F-terminated Si(100)-(2×1) (one F per dimer atom), surface Si atom (bonded to F and 2 Si, and to F of the adsorbate; 1.5 Å below the adsorbate-free surface's top heavy atom) beside reacted NF3 (split into N (on Si) and 3 × F (on Si)), surface coverage 0.85 nm⁻²; r2SCAN+rVV10 (remark: other products may be lower); d(Si–F): 1.60 Å; d_Si-Si: 2.34 Å; Si(surface)-F(adsorbate) bond distance: 1.59 Å